First-principles data

## tetragonal lanthanum vanadate, +1% uniaxial strain parallel to [100]
HSE06+BSE results
remark: doubtful
binding energy of the lowest Q = 0 exciton: 1.099 eV
E_opt (first bright exciton): 3.939 eV
index of refraction at 589 nm (excitons included): 2.109

## RbIF6 (space group R-3m)
HSE06+BSE results
binding energy of the lowest Q = 0 exciton: 2.396 eV
E_opt (first bright exciton): 2.675 eV
strong-absorption onset (α = 10 μm⁻¹): 2.563 eV
589 nm reflectivity: 8.346 %
index of refraction n for 589 nm light: 1.812